Computed values

We ran MACE-MPA-0 (machine-learned potential) on WMoRhAl9 (space group P312) and found that its Hill-averaged shear modulus G_H is 66.25 GPa, its Young's modulus (Voigt–Reuss–Hill average) is 171.6 GPa, its elastic stiffness c11 is 208.1 GPa, its elastic stiffness c12 is 99.24 GPa, its elastic stiffness c13 is 94.39 GPa and its elastic stiffness c33 is 272.0 GPa. We ran rVV10 on BiSb3Se6 (space group Pm) and found that its Hill-averaged shear modulus G_H is 22.24 GPa, its Young's modulus (Voigt–Reuss–Hill average) is 55.82 GPa and its Poisson's ratio from the Hill-averaged bulk and shear moduli is 0.255.